Crystal & System & Theory & Remark & Shift of the electron barrier (doped less clean) [eV] \\
\hline
Ga_Ge at the PtGe2(100)/Ge(001) interface & impurity sheet density 1.55×10¹⁴ cm⁻² & HSE06 & the Fermi level reaches a band edge; a coarse k-mesh; an idealized interface; the same calculation in r2SCAN failed its lab check & 0.04 \\
Te-for-Si substitution at the TiSi2(010)/Si(001) interface, TiSi2 in the C54 phase & impurity sheet density 1.35×10¹⁴ cm⁻² & r2SCAN & a nearly equal site gives another shift; an idealized interface; this method failed its lab check & -0.02 \\